Simulation summary

BEEF-vdW predicts that Hf2Zr2Co4ZnCd in C2 has a V/N of 16.5 Å3/atom.
HSE06 predicts that MgZn3Se2Te2 in P3m1 (at 6 GPa) has a lattice parameter a of 4.076 angstrom, a cell parameter along the c axis of 13.64 angstrom, a calculated density of 5.361 g cm⁻³, a mean distance to the closest neighbouring atom of 2.478 angstrom, a minimum first-shell coordination distance d_min of Mg of 2.631 angstrom and a maximum first-shell Mg–neighbour separation r_max of 2.685 angstrom.
r²SCAN gives TaMo7 in P4/mmm (remark: without LO-TO splitting) a maximum zone-center phonon frequency (no LO-TO splitting) of 265 cm^-1.
PBEsol predicts that the Ba-Pd-Zn compound BaPdZn3 in I4mm has a ρλ figure of merit for c-axis transport of 17.95 10⁻¹⁶ Ω m².
MACE-MPA-0 (machine-learned potential) gives WFe2Ni in P4/mmm (at 2.5 GPa) a V/N of 11.7 Å3/atom.
r²SCAN gives the cesium potassium lead oxide CsK3Pb4O6 in R3 an average electron effective mass of 0.52 m_0.
r²SCAN gives Mg2Zn2Se3Te in Cm a V/N of 26.1 Å3/atom.
PBEsol gives Li2HgSnTeSe3 in Cm a calculated lowest direct bandgap of 0.569 eV.
PET-OMat-S (machine-learned potential) gives AgCu2AuSn2 in I4mm (+3.6% shear strain between [110] and [001]) an elastic strain energy of 1.754 meV per atom and a stress in shear of 0.718 GPa.
LDA predicts that the copper mercury gallium selenide CuHg2GaSe4 in I-4 has a V/N of 24.2 Å3/atom.
r2SCAN+D3(BJ)-ATM gives the magnesium molybdenum oxide MgMoO4 in P21/c (remark: doubtful) a directionally averaged hole effective mass (harmonic mean) of 3.675 m_0.
r²SCAN predicts that FeB-type TiSi in Pnma (+1% biaxial strain in the (001) plane, other dimensions held) has a N(E) within ~0.2 eV of EF of 0.281 states/eV per atom, an elastic strain energy of 3.345 meV per atom and an average in-plane normal stress (+ tensile, − compressive) of 3.559 GPa.